formula	system	method	remark	segregation energy from a substitutional site in bulk RuAl (negative if bound) [eV]
Al substitution for Ru at the coincidence-lattice interface between RuAl(110) and O-terminated α-quartz SiO2(0001)	substituting for Ru 2.4 Å from the interface plane, one antisite atom per 1.26 nm², matched at 10:6 surface cells, rotated by 0°, SiO2 strained by 1.1% and -1%	r²SCAN	not checked against measurements; an idealized interface, with no sites tried inside the SiO2; the partner has distorted; the host has moments that may be an artifact; the interface was relaxed in a higher electronic state	-1.84
P_Ru substitutional defect at the coincidence-site interface of RuAl(110) and TiN(111) with N termination of TiN	substituting for Ru 0.8 Å from the interface plane, one solute atom per 1.64 nm², matched at 13:21 surface cells, rotated by 11.3°, TiN strained by 1.7% and -1.2%	r²SCAN	not checked against measurements; an idealized interface, with no sites tried inside the TiN	-0.94
Ni occupying an Al site at the coincidence-site-lattice Σ9 (221)[1-10] symmetric tilt boundary in CsCl-type RuAl	substituting for Al 1.7 Å from the boundary plane, one solute atom per 0.80 nm²	r²SCAN	not checked against measurements	-0.20